Simulation summary

vdW-DF3-opt1 predicts that Hf substituting for Ru in B2 TiRu (Pm$\bar{3}$m) (1 in 16) has a density of states within about 0.4 eV of the Fermi energy of 0.493 states/eV per atom.

OFR2 gives neutral H in an interstitial position in tetragonal Cu$_{5}$AlP (P4/mmm) (28-atom cell) a density of states within about 0.4 eV of the Fermi energy of 0.278 states/eV per atom.

DFT-r2SCAN predicts that hexagonal Ba$_{5}$Ga$_{5}$Si (P$\bar{6}$m2) (remark: doubtful) has a density of states within about 0.4 eV of the Fermi energy of 0.336 states/eV per atom.

DFT-HSE06 gives a neutral vacant Cu site in monoclinic Y$_{3}$Cu$_{2}$Ga$_{9}$ (C2/m) (28-atom cell) a density of states within about 0.4 eV of the Fermi energy of 0.294 states/eV per atom.

r2SCAN+SOC predicts that orthorhombic InAu$_{2}$Bi (Pmmn) has a density of states within about 0.4 eV of the Fermi energy of 0.360 states/eV per atom.

DFT-HSE06 predicts that Ca2Pt4ZnSi3 (P-4m2) has a density of states within about 0.4 eV of the Fermi energy of 0.425 states/eV per atom.

DFT-PBEsol predicts that neutral Ti on the Si site (site 3 of 3) in monoclinic ordered TiSi$_{0.75}$Ge$_{0.25}$ (P2/m) (32-atom cell) has a density of states within about 0.4 eV of the Fermi energy of 0.664 states/eV per atom.

HISS gives tetragonal WCrCo$_{2}$ (P4/mmm) a density of states within about 0.4 eV of the Fermi energy of 0.395 states/eV per atom.

DFT-HSE06 gives Ir substituting for Co in tetragonal TiCoNiZn (I$\bar{4}$m2) (1 in 8) a density of states within about 0.4 eV of the Fermi energy of 0.321 states/eV per atom.

r2SCAN-L predicts that rhombohedral Co$_{3}$NiO$_{8}$ (R$\bar{3}$m) has a density of states within about 0.4 eV of the Fermi energy of 0.646 states/eV per atom, a DOS spin polarization near E$_{F}$ of -62.80 % and a highest spin magnetic moment among all atomic sites of 0.686 μB.

mBEEF gives a neutral vacant Cu site in hexagonal Co$_{4}$NiCu (P$\bar{6}$) (36-atom cell) a density of states within about 0.4 eV of the Fermi energy of 0.799 states/eV per atom, a DOS spin polarization near E$_{F}$ of -63.48 % and a highest spin magnetic moment among all atomic sites of 1.981 μB.

DFT-r2SCAN gives Cd substituting for In (site 3 of 5) in triclinic In$_{5}$GaP$_{2}$Sb$_{4}$ (P1) (1 in 10) a density of states within about 0.4 eV of the Fermi energy of 0.176 states/eV per atom.

DFT-r2SCAN gives a neutral vacant Ta site (site 1 of 2) in tetragonal Zr$_{2}$Ta$_{3}$C$_{5}$ (I4/mmm) (50-atom cell) a density of states within about 0.4 eV of the Fermi energy of 0.227 states/eV per atom.

vdW-DF-cx gives Sb substituting for Ge (site 3 of 3) in triclinic Ge$_{3}$Bi$_{2}$Te$_{6}$ (P1) (1 in 9) (remark: doubtful) a density of states within about 0.4 eV of the Fermi energy of 0.411 states/eV per atom.

DFT-HSE06 gives a neutral vacant Au site (next to 11 Au and 1 Ti) in tetragonal TiAu$_{8}$ (I4/mmm) (27-atom cell) a density of states within about 0.4 eV of the Fermi energy of 0.491 states/eV per atom.

DFT-r2SCAN gives a neutral vacant Pt site (site 4 of 4) in tetragonal CoPt$_{9}$Cu$_{2}$ (P4/mmm) (48-atom cell) a density of states within about 0.4 eV of the Fermi energy of 0.834 states/eV per atom, a DOS spin polarization near E$_{F}$ of -9.82 %, a total spin magnetic moment of the cell of 11.96 μB and a highest spin magnetic moment among all atomic sites of 2.318 μB.

DFT-r2SCAN gives Au substituting for Ag in tetragonal Y$_{2}$AgSn (P4/mmm) (1 in 8) a density of states within about 0.4 eV of the Fermi energy of 0.715 states/eV per atom.

optB88-vdW gives cubic RhAg$_{7}$ (Fm$\bar{3}$m) a density of states within about 0.4 eV of the Fermi energy of 0.460 states/eV per atom.

DFT-PBEsol gives Fe substituting for Mn in B2 MnPd (Pm-3m) (1 in 16) a density of states within about 0.4 eV of the Fermi energy of 0.711 states/eV per atom, a DOS spin polarization near E$_{F}$ of 8.09 % and a highest spin magnetic moment among all atomic sites of 3.866 μB.

DFT-HSE06 gives monoclinic TaAg$_{2}$Pt$_{2}$ (Cm) a density of states within about 0.4 eV of the Fermi energy of 0.298 states/eV per atom and a mixing enthalpy with respect to I4/m TaAg$_{4}$ and I4/m TaPt$_{4}$ of -182.7 meV atom⁻¹.

DFT-PBEsol predicts that neutral N on the C site (site 1 of 2) in trigonal Hf$_{8}$Al$_{2}$C$_{3}$N$_{3}$ (P$\bar{3}$m1) (48-atom cell) has a density of states within about 0.4 eV of the Fermi energy of 0.264 states/eV per atom.

rVV10 predicts that Ge substituting for Nb (site 1 of 2) in hexagonal NbSe$_{2}$ (P6$_{3}$/mmc) (1 in 12) has a density of states within about 0.4 eV of the Fermi energy of 0.630 states/eV per atom.

DFT-HSE06 gives Ba substituting for La in tetragonal La$_{2}$Pt$_{3}$Ga$_{4}$Al (P$\bar{4}$m2) (1 in 8) a density of states within about 0.4 eV of the Fermi energy of 0.462 states/eV per atom.

DFT-HSE06 predicts that monoclinic Zr$_{2}$Ti$_{3}$NbN$_{6}$ (Pm) has a density of states within about 0.4 eV of the Fermi energy of 0.317 states/eV per atom.

DFT-HSE06 predicts that a neutral W vacancy (site 1 of 2) in W2Ru3Ir3 (Pm) (32-atom cell) has a density of states within about 0.4 eV of the Fermi energy of 0.530 states/eV per atom.

mBEEF gives neutral Ir on the Rh site in tetragonal FeIrRhPd (P4mm) (32-atom cell) a density of states within about 0.4 eV of the Fermi energy of 0.932 states/eV per atom, a DOS spin polarization near E$_{F}$ of -1.51 %, a total spin magnetic moment of the cell of 0.218 μB and a highest spin magnetic moment among all atomic sites of 3.222 μB.

revTPSS predicts that cubic Ni$_{3}$Sb (Pm$\bar{3}$m) has a density of states within about 0.4 eV of the Fermi energy of 0.780 states/eV per atom.

DFT-HSE06 gives W substituting for Ta in trigonal Ta$_{2}$N (P$\bar{3}$1m) (1 in 18) a density of states within about 0.4 eV of the Fermi energy of 0.302 states/eV per atom.

DFT-r2SCAN predicts that Ga substituting for Si (next to 1 Si, 5 Ti and 3 Zr) in Zr2Ti3Si4 (P21/c) (1 in 16) has a density of states within about 0.4 eV of the Fermi energy of 0.614 states/eV per atom.

HSEsol gives Cr substituting for Ir in Cu3Au-type NbIr$_{3}$ (1 in 24) a density of states within about 0.4 eV of the Fermi energy of 0.250 states/eV per atom, a DOS spin polarization near E$_{F}$ of -2.47 %, a total spin magnetic moment of the cell of 2.996 μB and a highest spin magnetic moment among all atomic sites of 3.095 μB.

DFT (LDA) gives In substituting for Ge (9-fold site) in orthorhombic NiCo$_{2}$Ge$_{2}$ (Pmma) (1 in 12) a density of states within about 0.4 eV of the Fermi energy of 0.780 states/eV per atom.

HISS predicts that a neutral B interstitial in CuAu2Te4 (C2/m) (28-atom cell) has a density of states within about 0.4 eV of the Fermi energy of 0.372 states/eV per atom.